{"compound": "TiCrSn2O8", "space_group": "Immm", "method": "LDA", "remark": "doubtful: it includes the strain energy of another functional's geometry", "CrSnO4–TiSnO4 mixing energy (Cmmm endmembers as reference) [meV atom⁻¹]": 21.17}